DFT results

When tetragonal Ge2 Ir1 Ru1 Sr1 [I4̄m2, tetragonal] is calculated with r²SCAN, the free-carrier plasma frequency is 3.71 eV, the Fermi velocity vF (rms) is 4.92 ×10⁵ m/s, the figure of merit ρ0λ is 18.0 ×10⁻¹⁶ Ω m², the smallest principal plasma frequency is 3.20 eV, the maximum Drude plasma frequency is 4.57 eV and the resistivity–mean free path product along the best axis is 12.3 ×10⁻¹⁶ Ω m².
When Ca5Pt2Sb [I4/mcm] is calculated with r²SCAN, the free-carrier plasma frequency is 2.25 eV, the Fermi velocity vF (rms) is 3.09 ×10⁵ m/s, the figure of merit ρ0λ is 32.3 ×10⁻¹⁶ Ω m², the smallest principal plasma frequency is 1.76 eV, the maximum Drude plasma frequency is 2.46 eV and the resistivity–mean free path product along the best axis is 27.9 ×10⁻¹⁶ Ω m².
When monoclinic Os3 Si5 U2 [C2/c, monoclinic] is calculated with r²SCAN, the free-carrier plasma frequency is 1.00 eV, the Fermi velocity vF (rms) is 1.13 ×10⁵ m/s, the figure of merit ρ0λ is 61.6 ×10⁻¹⁶ Ω m², the smallest principal plasma frequency is 0.79 eV, the maximum Drude plasma frequency is 1.21 eV and the resistivity–mean free path product along the best axis is 43.1 ×10⁻¹⁶ Ω m².
When monoclinic Au1 Bi4 Pd1 [P2₁/c, monoclinic] is calculated with r2SCAN+rVV10, the free-carrier plasma frequency is 4.50 eV, the Fermi velocity vF (rms) is 6.52 ×10⁵ m/s, the figure of merit ρ0λ is 16.7 ×10⁻¹⁶ Ω m², the smallest principal plasma frequency is 4.45 eV, the maximum Drude plasma frequency is 4.55 eV and the resistivity–mean free path product along the best axis is 16.4 ×10⁻¹⁶ Ω m².
When ScZrRuAl [P4mm] is calculated with r²SCAN, the free-carrier plasma frequency is 1.72 eV, the Fermi velocity vF (rms) is 2.80 ×10⁵ m/s, the figure of merit ρ0λ is 51.2 ×10⁻¹⁶ Ω m², the smallest principal plasma frequency is 1.68 eV, the maximum Drude plasma frequency is 1.81 eV and the resistivity–mean free path product along the best axis is 46.5 ×10⁻¹⁶ Ω m².
We ran r²SCAN on orthorhombic Al3 Ba2 Ge1 [Pmm2, orthorhombic] and found that its free-carrier plasma frequency is 2.43 eV, its Fermi velocity vF (rms) is 3.69 ×10⁵ m/s, its figure of merit ρ0λ is 31.6 ×10⁻¹⁶ Ω m², its smallest principal plasma frequency is 2.20 eV, its maximum Drude plasma frequency is 2.54 eV and its resistivity–mean free path product along the best axis is 28.8 ×10⁻¹⁶ Ω m².
When cubic Cr1 Mn1 Ta1 W1 [F4̄3m, cubic] is calculated with r²SCAN, the free-carrier plasma frequency is 3.57 eV, the Fermi velocity vF (rms) is 4.50 ×10⁵ m/s and the figure of merit ρ0λ is 19.2 ×10⁻¹⁶ Ω m².
When hexagonal Li2 Na1 O12 Ru6 [P6̄, hexagonal] is calculated with r²SCAN, the free-carrier plasma frequency is 2.22 eV, the Fermi velocity vF (rms) is 2.51 ×10⁵ m/s, the figure of merit ρ0λ is 29.3 ×10⁻¹⁶ Ω m², the smallest principal plasma frequency is 0.43 eV, the maximum Drude plasma frequency is 3.79 eV and the resistivity–mean free path product along the best axis is 10.4 ×10⁻¹⁶ Ω m².
We ran r²SCAN on hexagonal In3 Ni1 Ru2 Sc3 [P6̄2m, hexagonal] and found that its free-carrier plasma frequency is 3.42 eV, its Fermi velocity vF (rms) is 3.19 ×10⁵ m/s, its figure of merit ρ0λ is 15.4 ×10⁻¹⁶ Ω m², its smallest principal plasma frequency is 2.93 eV, its maximum Drude plasma frequency is 4.24 eV and its resistivity–mean free path product along the best axis is 11.4 ×10⁻¹⁶ Ω m².
When tetragonal Al1 Au1 Ba1 Ge2 [I4mm, tetragonal] is calculated with r²SCAN, the free-carrier plasma frequency is 5.39 eV, the Fermi velocity vF (rms) is 9.25 ×10⁵ m/s, the figure of merit ρ0λ is 16.4 ×10⁻¹⁶ Ω m², the smallest principal plasma frequency is 4.20 eV, the maximum Drude plasma frequency is 5.90 eV and the resistivity–mean free path product along the best axis is 14.2 ×10⁻¹⁶ Ω m².
We ran r2SCAN+rVV10 on La8As4Se3 [C2/m] and found that its free-carrier plasma frequency is 2.79 eV, its Fermi velocity vF (rms) is 4.07 ×10⁵ m/s, its figure of merit ρ0λ is 29.1 ×10⁻¹⁶ Ω m², its smallest principal plasma frequency is 2.63 eV, its maximum Drude plasma frequency is 2.92 eV and its resistivity–mean free path product along the best axis is 27.7 ×10⁻¹⁶ Ω m².
We ran r²SCAN on ZnPd2AuO6 [Cmmm] and found that its free-carrier plasma frequency is 1.82 eV, its Fermi velocity vF (rms) is 3.70 ×10⁵ m/s, its figure of merit ρ0λ is 58.2 ×10⁻¹⁶ Ω m², its smallest principal plasma frequency is 0.57 eV, its maximum Drude plasma frequency is 2.95 eV and its resistivity–mean free path product along the best axis is 23.1 ×10⁻¹⁶ Ω m².
When tetragonal B2 Co5 Zn1 Zr2 [P4/mbm, tetragonal] is calculated with r²SCAN, the free-carrier plasma frequency is 2.38 eV, the Fermi velocity vF (rms) is 3.28 ×10⁵ m/s, the figure of merit ρ0λ is 32.3 ×10⁻¹⁶ Ω m², the smallest principal plasma frequency is 1.09 eV, the maximum Drude plasma frequency is 3.82 eV and the resistivity–mean free path product along the best axis is 13.5 ×10⁻¹⁶ Ω m².
We ran r²SCAN on tetragonal Ca2 Ga4 Ge1 Zn3 [P4̄m2, tetragonal] and found that its free-carrier plasma frequency is 5.00 eV, its Fermi velocity vF (rms) is 9.33 ×10⁵ m/s, its figure of merit ρ0λ is 19.6 ×10⁻¹⁶ Ω m², its smallest principal plasma frequency is 1.80 eV, its maximum Drude plasma frequency is 5.99 eV and its resistivity–mean free path product along the best axis is 13.9 ×10⁻¹⁶ Ω m².
When trigonal Ag1 Ni2 Se3 [P3̄m1, trigonal] is calculated with r²SCAN, the free-carrier plasma frequency is 1.07 eV, the Fermi velocity vF (rms) is 3.02 ×10⁵ m/s, the figure of merit ρ0λ is 147 ×10⁻¹⁶ Ω m², the smallest principal plasma frequency is 0.66 eV, the maximum Drude plasma frequency is 1.23 eV and the resistivity–mean free path product along the best axis is 116 ×10⁻¹⁶ Ω m².
When rhombohedral Pt2 Rh1 Sc4 Zn1 [R3̄m, rhombohedral] is calculated with r²SCAN, the free-carrier plasma frequency is 4.69 eV, the Fermi velocity vF (rms) is 5.64 ×10⁵ m/s, the figure of merit ρ0λ is 13.5 ×10⁻¹⁶ Ω m², the smallest principal plasma frequency is 4.47 eV, the maximum Drude plasma frequency is 4.80 eV and the resistivity–mean free path product along the best axis is 13.0 ×10⁻¹⁶ Ω m².
We ran r²SCAN on hexagonal Ba1 Mg1 Zn1 [P6̄2m, hexagonal] and found that its free-carrier plasma frequency is 3.11 eV, its Fermi velocity vF (rms) is 3.94 ×10⁵ m/s, its figure of merit ρ0λ is 22.0 ×10⁻¹⁶ Ω m², its smallest principal plasma frequency is 2.79 eV, its maximum Drude plasma frequency is 3.67 eV and its resistivity–mean free path product along the best axis is 15.2 ×10⁻¹⁶ Ω m².
We ran r²SCAN on rhombohedral Ba2 Ir1 La1 [R3m, rhombohedral] and found that its free-carrier plasma frequency is 1.75 eV, its Fermi velocity vF (rms) is 3.00 ×10⁵ m/s, its figure of merit ρ0λ is 50.8 ×10⁻¹⁶ Ω m², its smallest principal plasma frequency is 1.63 eV, its maximum Drude plasma frequency is 1.97 eV and its resistivity–mean free path product along the best axis is 43.9 ×10⁻¹⁶ Ω m².
We ran r²SCAN on cubic Fe1 Ru1 Si1 V1 [F4̄3m, cubic] and found that its free-carrier plasma frequency is 2.70 eV, its Fermi velocity vF (rms) is 2.56 ×10⁵ m/s and its figure of merit ρ0λ is 18.8 ×10⁻¹⁶ Ω m².
We ran r²SCAN on RhZn3Ga [P213] and found that its free-carrier plasma frequency is 4.25 eV, its Fermi velocity vF (rms) is 6.90 ×10⁵ m/s and its figure of merit ρ0λ is 20.1 ×10⁻¹⁶ Ω m².
We ran r2SCAN+rVV10 on orthorhombic Bi2 Mg1 [Cmcm, orthorhombic] and found that its free-carrier plasma frequency is 7.19 eV, its Fermi velocity vF (rms) is 10.7 ×10⁵ m/s, its figure of merit ρ0λ is 11.3 ×10⁻¹⁶ Ω m², its smallest principal plasma frequency is 5.14 eV, its maximum Drude plasma frequency is 8.37 eV and its resistivity–mean free path product along the best axis is 8.97 ×10⁻¹⁶ Ω m².
We ran r2SCAN+U on triclinic Am1 Eu2 Mo1 O6 [P1̄, triclinic] and found that its free-carrier plasma frequency is 0.66 eV, its Fermi velocity vF (rms) is 0.56 ×10⁵ m/s, its figure of merit ρ0λ is 71.0 ×10⁻¹⁶ Ω m², its smallest principal plasma frequency is 0.44 eV, its maximum Drude plasma frequency is 0.92 eV and its resistivity–mean free path product along the best axis is 41.2 ×10⁻¹⁶ Ω m².
We ran r2SCAN+rVV10 on hexagonal ordered TaTe₁.₅Se₀.₅ [P6̄m2, hexagonal] and found that its free-carrier plasma frequency is 2.06 eV, its Fermi velocity vF (rms) is 3.13 ×10⁵ m/s, its figure of merit ρ0λ is 38.6 ×10⁻¹⁶ Ω m², its smallest principal plasma frequency is 1.04 eV, its maximum Drude plasma frequency is 2.41 eV and its resistivity–mean free path product along the best axis is 27.6 ×10⁻¹⁶ Ω m².
We ran r²SCAN on monoclinic Nb3 Ti1 V1 [P2₁/m, monoclinic] and found that its free-carrier plasma frequency is 3.25 eV, its Fermi velocity vF (rms) is 2.55 ×10⁵ m/s, its figure of merit ρ0λ is 13.2 ×10⁻¹⁶ Ω m², its smallest principal plasma frequency is 2.93 eV, its maximum Drude plasma frequency is 3.71 eV and its resistivity–mean free path product along the best axis is 10.9 ×10⁻¹⁶ Ω m².